Computed values

[HSE06] PdZn2 (Fm-3m, No. 225): formation energy = -0.32 eV per atom
[r2SCAN] Zr4CN2O (P2/m, No. 10), on the lattice of Ti4CN2O: electron-phonon coupling constant λ = 0.548, electrons' mean free path at 300 K = 9.316 nm